Calculated properties

Q: What does HSE06 ΔSCF on r2SCAN geometries give for the Cd_Ga defect in CuAu-type InGaAs2 (In and Ga in alternate (001) planes (the real alloy is mostly random), charge -1, atom: Ga with 4 As at 2.42 to 2.49 Å, 4.2 Å from the defect) (remark: such values missed their lab check, which had only other elements; one k-point can split like atoms by about 0.3 eV)?
A: The core-level Ga 2p binding-energy shift (relative to the perfect crystal) is -0.28 eV.